DFT results

## MoRuHg (I4mm), in the unit cell of MoRuAu
PET-OMAD-S (machine-learned potential) results
frequency of the lowest Γ-point optical mode (negative values denote imaginary frequencies): 162.0 cm-1

## RuCu8 (I4/mmm), at 12 GPa
PBEsol results
frequency of the lowest Γ-point optical mode (negative values denote imaginary frequencies): 158.4 cm-1

## 2H-aluminum nitride, uniaxial ε_[0001] = +1%, ε_⊥ = 0
r2SCAN results
frequency of the lowest Γ-point optical mode (negative values denote imaginary frequencies): 247.4 cm-1

## Zr2Ti2BiSb (I4mm)
PET-OMAD-S (machine-learned potential) results
frequency of the lowest Γ-point optical mode (negative values denote imaginary frequencies): 69.88 cm-1